HSE06 run on BaTe6W6 (No. 174) finished: theoretical band gap = 0.00 eV
AMSET without the carriers' screening of phonons (r2SCAN's bands fitted to HSE06's, with spin-orbit coupling) run on I2SnSr3 (No. 70) finished: electron mobility at 900 K (AMSET) = 13 cm²/(V s), maximum n-type power factor at 900 K (AMSET) = 12.8 μW/(cm K²), thermoelectric power from AMSET for 10¹⁹ electrons/cm³ at 900 K = -427 μV K⁻¹, zT_max (n-type, 900 K, assumed κ_lat) = 0.77, electron mobility μe at 900 K along the second-highest-mobility axis (AMSET) = 14 cm²/(V s), polar optical phonon scattering rate of electrons in the pure crystal at 900 K = 287.9 per ps